According to DFT (r2SCAN), Rh4CuIn3 (space group P4/mmm) has a ratio of absorption cross-section to particle volume for a small sphere suspended in water at wavelengths of 400 to 700 nm of 18 μm²/μm³ and a ratio of absorption cross-section to particle volume for a small sphere suspended in water at wavelengths of 700 to 1350 nm of 5.9 μm²/μm³. According to r²SCAN+rVV10, HfTa2Te6 (space group C2/m) has a modulus of rigidity (G) of 21.4 GPa, a Young's modulus of 52.1 GPa, a Poisson's ratio ν of 0.22, a density of 8.53 g/cc, an incompressibility K of 28.5 GPa and an A^U of 1.7.